Crystal & Case & Functional & Remark & Result \\
\hline
an isolated pair of neutral Sr and Rh atoms & lowest electronic state found, head-on collision, by centre-of-mass energy & scalar-relativistic LDA & not checked against measurements & internuclear separation at closest approach for E = 1000 eV 0.664 angstrom; internuclear separation at closest approach for E = 3000 eV 0.4715 angstrom \\
Zr–Sn pair (neutral atoms, isolated) & head-on approach along the lowest potential curve found, at the stated c.m. energy & scalar-relativistic MP2 & not checked against measurements & internuclear separation at closest approach for E = 1 eV 2.073 angstrom; internuclear separation at closest approach for E = 30 eV 1.513 angstrom; internuclear separation at closest approach for E = 100 eV 1.210 angstrom; internuclear separation at closest approach for E = 300 eV 0.942 angstrom; internuclear separation at closest approach for E = 1000 eV 0.699 angstrom \\
Al–Ir pair (neutral atoms, isolated) & head-on approach along the lowest potential curve found, at the stated c.m. energy & scalar-relativistic Hartree-Fock & not checked against measurements & internuclear separation at closest approach for E = 300 eV 0.794 angstrom; internuclear separation at closest approach for E = 1000 eV 0.561 angstrom; internuclear separation at closest approach for E = 3000 eV 0.3907 angstrom \\
Ti–Ir pair (neutral atoms, isolated) & head-on approach along the lowest potential curve found, at the stated c.m. energy & scalar-relativistic PBE0 & not checked against measurements; lacks spin-orbit coupling, which matters here & internuclear separation at closest approach for E = 1 eV 1.560 angstrom; internuclear separation at closest approach for E = 3 eV 1.516 angstrom; internuclear separation at closest approach for E = 10 eV 1.414 angstrom; internuclear separation at closest approach for E = 30 eV 1.264 angstrom; internuclear separation at closest approach for E = 100 eV 1.052 angstrom \\
Ar–Mn pair (neutral atoms, isolated) & head-on approach along the lowest potential curve found, at the stated c.m. energy & scalar-relativistic MP2 & not checked against measurements & internuclear separation at closest approach for E = 1000 eV 0.4805 angstrom; internuclear separation at closest approach for E = 3000 eV 0.3212 angstrom \\
Sb–Re pair (neutral atoms, isolated) & head-on approach along the lowest potential curve found, at the stated c.m. energy & scalar-relativistic ωB97M-V & not checked against measurements; lacks spin-orbit coupling, which matters here & internuclear separation at closest approach for E = 1 eV 2.032 angstrom; internuclear separation at closest approach for E = 3 eV 1.935 angstrom; internuclear separation at closest approach for E = 10 eV 1.764 angstrom; internuclear separation at closest approach for E = 30 eV 1.547 angstrom; internuclear separation at closest approach for E = 100 eV 1.256 angstrom \\
an isolated pair of neutral Te and Au atoms & lowest electronic state found, head-on collision, by centre-of-mass energy & scalar-relativistic LDA & not checked against measurements & internuclear separation at closest approach for E = 1000 eV 0.769 angstrom; internuclear separation at closest approach for E = 3000 eV 0.566 angstrom \\
B–Tl pair (neutral atoms, isolated) & head-on approach along the lowest potential curve found, at the stated c.m. energy & scalar-relativistic ωB97M-V & not checked against measurements & internuclear separation at closest approach for E = 300 eV 0.649 angstrom; internuclear separation at closest approach for E = 1000 eV 0.4346 angstrom; internuclear separation at closest approach for E = 3000 eV 0.2837 angstrom \\
Re–Pb pair (neutral atoms, isolated) & head-on approach along the lowest potential curve found, at the stated c.m. energy & scalar-relativistic r2SCAN & not checked against measurements & internuclear separation at closest approach for E = 300 eV 1.038 angstrom; internuclear separation at closest approach for E = 1000 eV 0.789 angstrom; internuclear separation at closest approach for E = 3000 eV 0.594 angstrom \\
Co–As pair (neutral atoms, isolated) & head-on approach along the lowest potential curve found, at the stated c.m. energy & scalar-relativistic r2SCAN & not checked against measurements; r2SCAN's free Co atom has a configuration that isn't the lowest in CCSD(T) & internuclear separation at closest approach for E = 1 eV 1.670 angstrom; internuclear separation at closest approach for E = 3 eV 1.591 angstrom; internuclear separation at closest approach for E = 10 eV 1.429 angstrom; internuclear separation at closest approach for E = 30 eV 1.232 angstrom; internuclear separation at closest approach for E = 100 eV 0.995 angstrom \\
an isolated pair of neutral Fe and Xe atoms & lowest electronic state found, head-on collision, by centre-of-mass energy & scalar-relativistic Hartree-Fock & not checked against measurements & internuclear separation at closest approach for E = 1 eV 2.810 angstrom; internuclear separation at closest approach for E = 3 eV 2.289 angstrom; internuclear separation at closest approach for E = 10 eV 1.811 angstrom; internuclear separation at closest approach for E = 30 eV 1.466 angstrom; internuclear separation at closest approach for E = 100 eV 1.133 angstrom; internuclear separation at closest approach for E = 300 eV 0.878 angstrom \\
La–Os pair (neutral atoms, isolated) & head-on approach along the lowest potential curve found, at the stated c.m. energy & scalar-relativistic CCSD(T) & not checked against measurements; lacks spin-orbit coupling, which matters here & internuclear separation at closest approach for E = 1 eV 1.760 angstrom; internuclear separation at closest approach for E = 3 eV 1.716 angstrom; internuclear separation at closest approach for E = 10 eV 1.616 angstrom; internuclear separation at closest approach for E = 30 eV 1.459 angstrom; internuclear separation at closest approach for E = 100 eV 1.236 angstrom; internuclear separation at closest approach for E = 300 eV 1.013 angstrom \\
Li–V pair (neutral atoms, isolated) & head-on approach along the lowest potential curve found, at the stated c.m. energy & scalar-relativistic ωB97M-V & not checked against measurements & internuclear separation at closest approach for E = 1000 eV 0.2555 angstrom; internuclear separation at closest approach for E = 3000 eV 0.1415 angstrom \\
an isolated pair of neutral N and Xe atoms & lowest electronic state found, head-on collision, by centre-of-mass energy & scalar-relativistic ωB97M-V & not checked against measurements & internuclear separation at closest approach for E = 1000 eV 0.4602 angstrom; internuclear separation at closest approach for E = 3000 eV 0.294 angstrom \\
an isolated pair of neutral V and Pb atoms & lowest electronic state found, head-on collision, by centre-of-mass energy & scalar-relativistic MP2 & not checked against measurements & internuclear separation at closest approach for E = 300 eV 0.893 angstrom; internuclear separation at closest approach for E = 1000 eV 0.654 angstrom; internuclear separation at closest approach for E = 3000 eV 0.4686 angstrom \\
an isolated pair of neutral Pb and Bi atoms & lowest electronic state found, head-on collision, by centre-of-mass energy & scalar-relativistic r2SCAN & not checked against measurements; lacks spin-orbit coupling, which matters here & internuclear separation at closest approach for E = 1 eV 2.167 angstrom; internuclear separation at closest approach for E = 3 eV 2.064 angstrom; internuclear separation at closest approach for E = 10 eV 1.868 angstrom; internuclear separation at closest approach for E = 30 eV 1.631 angstrom; internuclear separation at closest approach for E = 100 eV 1.347 angstrom \\
P–Os pair (neutral atoms, isolated) & head-on approach along the lowest potential curve found, at the stated c.m. energy & scalar-relativistic LDA & not checked against measurements & internuclear separation at closest approach for E = 1000 eV 0.576 angstrom; internuclear separation at closest approach for E = 3000 eV 0.4057 angstrom \\
Y–Ag pair (neutral atoms, isolated) & head-on approach along the lowest potential curve found, at the stated c.m. energy & scalar-relativistic MP2 & not checked against measurements; less sure, as one determinant describes the pair poorly & internuclear separation at closest approach for E = 30 eV 1.429 angstrom \\
an isolated pair of neutral Mg and I atoms & lowest electronic state found, head-on collision, by centre-of-mass energy & scalar-relativistic LDA & not checked against measurements & internuclear separation at closest approach for E = 1000 eV 0.534 angstrom; internuclear separation at closest approach for E = 3000 eV 0.3582 angstrom \\
an isolated pair of neutral Sc and Hf atoms & lowest electronic state found, head-on collision, by centre-of-mass energy & scalar-relativistic r2SCAN & not checked against measurements; lacks spin-orbit coupling, which matters here & internuclear separation at closest approach for E = 1 eV 1.843 angstrom; internuclear separation at closest approach for E = 3 eV 1.737 angstrom; internuclear separation at closest approach for E = 10 eV 1.549 angstrom; internuclear separation at closest approach for E = 30 eV 1.330 angstrom; internuclear separation at closest approach for E = 100 eV 1.063 angstrom \\
Si–Ta pair (neutral atoms, isolated) & head-on approach along the lowest potential curve found, at the stated c.m. energy & scalar-relativistic PBE0 & not checked against measurements; lacks spin-orbit coupling, which matters here & internuclear separation at closest approach for E = 1 eV 1.763 angstrom; internuclear separation at closest approach for E = 3 eV 1.687 angstrom; internuclear separation at closest approach for E = 10 eV 1.523 angstrom; internuclear separation at closest approach for E = 30 eV 1.299 angstrom; internuclear separation at closest approach for E = 100 eV 1.035 angstrom \\
Cd–Bi pair (neutral atoms, isolated) & head-on approach along the lowest potential curve found, at the stated c.m. energy & scalar-relativistic LDA & not checked against measurements & internuclear separation at closest approach for E = 300 eV 1.030 angstrom; internuclear separation at closest approach for E = 1000 eV 0.771 angstrom; internuclear separation at closest approach for E = 3000 eV 0.567 angstrom \\
Zn–Tc pair (neutral atoms, isolated) & head-on approach along the lowest potential curve found, at the stated c.m. energy & scalar-relativistic Hartree-Fock & not checked against measurements & internuclear separation at closest approach for E = 3000 eV 0.4357 angstrom \\
Sb–Xe pair (neutral atoms, isolated) & head-on approach along the lowest potential curve found, at the stated c.m. energy & scalar-relativistic LDA & not checked against measurements & internuclear separation at closest approach for E = 1 eV 2.606 angstrom; internuclear separation at closest approach for E = 3 eV 2.265 angstrom; internuclear separation at closest approach for E = 10 eV 1.943 angstrom; internuclear separation at closest approach for E = 30 eV 1.639 angstrom; internuclear separation at closest approach for E = 100 eV 1.298 angstrom; internuclear separation at closest approach for E = 300 eV 1.016 angstrom \\
P–Sb pair (neutral atoms, isolated) & head-on approach along the lowest potential curve found, at the stated c.m. energy & scalar-relativistic PBE0 & not checked against measurements & internuclear separation at closest approach for E = 1000 eV 0.565 angstrom \\
C–Hf pair (neutral atoms, isolated) & head-on approach along the lowest potential curve found, at the stated c.m. energy & scalar-relativistic PBE0 & not checked against measurements; lacks spin-orbit coupling, which matters here & internuclear separation at closest approach for E = 1 eV 1.379 angstrom; internuclear separation at closest approach for E = 3 eV 1.328 angstrom; internuclear separation at closest approach for E = 10 eV 1.210 angstrom; internuclear separation at closest approach for E = 30 eV 1.045 angstrom; internuclear separation at closest approach for E = 100 eV 0.833 angstrom \\
Se–Ag pair (neutral atoms, isolated) & head-on approach along the lowest potential curve found, at the stated c.m. energy & scalar-relativistic CCSD(T) & not checked against measurements & internuclear separation at closest approach for E = 1 eV 1.865 angstrom; internuclear separation at closest approach for E = 3 eV 1.770 angstrom; internuclear separation at closest approach for E = 10 eV 1.592 angstrom; internuclear separation at closest approach for E = 30 eV 1.375 angstrom; internuclear separation at closest approach for E = 100 eV 1.120 angstrom; internuclear separation at closest approach for E = 300 eV 0.894 angstrom \\
S–Cl pair (neutral atoms, isolated) & head-on approach along the lowest potential curve found, at the stated c.m. energy & scalar-relativistic r2SCAN & not checked against measurements & internuclear separation at closest approach for E = 1000 eV 0.434 angstrom; internuclear separation at closest approach for E = 3000 eV 0.2704 angstrom \\
N–W pair (neutral atoms, isolated) & head-on approach along the lowest potential curve found, at the stated c.m. energy & scalar-relativistic Hartree-Fock & not checked against measurements & internuclear separation at closest approach for E = 300 eV 0.663 angstrom; internuclear separation at closest approach for E = 1000 eV 0.4598 angstrom; internuclear separation at closest approach for E = 3000 eV 0.3097 angstrom \\
an isolated pair of neutral Ne and Ta atoms & lowest electronic state found, head-on collision, by centre-of-mass energy & scalar-relativistic LDA & not checked against measurements; lacks spin-orbit coupling, which matters here & internuclear separation at closest approach for E = 1 eV 1.915 angstrom; internuclear separation at closest approach for E = 3 eV 1.692 angstrom; internuclear separation at closest approach for E = 10 eV 1.439 angstrom; internuclear separation at closest approach for E = 30 eV 1.201 angstrom; internuclear separation at closest approach for E = 100 eV 0.934 angstrom; internuclear separation at closest approach for E = 300 eV 0.713 angstrom \\
an isolated pair of neutral Te and Bi atoms & lowest electronic state found, head-on collision, by centre-of-mass energy & scalar-relativistic ωB97M-V & not checked against measurements; lacks spin-orbit coupling, which matters here & internuclear separation at closest approach for E = 1 eV 2.121 angstrom; internuclear separation at closest approach for E = 3 eV 2.035 angstrom; internuclear separation at closest approach for E = 10 eV 1.854 angstrom; internuclear separation at closest approach for E = 30 eV 1.616 angstrom; internuclear separation at closest approach for E = 100 eV 1.317 angstrom \\
Al–Nb pair (neutral atoms, isolated) & head-on approach along the lowest potential curve found, at the stated c.m. energy & scalar-relativistic ωB97M-V & not checked against measurements & internuclear separation at closest approach for E = 1 eV 1.930 angstrom; internuclear separation at closest approach for E = 3 eV 1.770 angstrom; internuclear separation at closest approach for E = 10 eV 1.539 angstrom; internuclear separation at closest approach for E = 30 eV 1.288 angstrom; internuclear separation at closest approach for E = 100 eV 1.010 angstrom; internuclear separation at closest approach for E = 300 eV 0.740 angstrom \\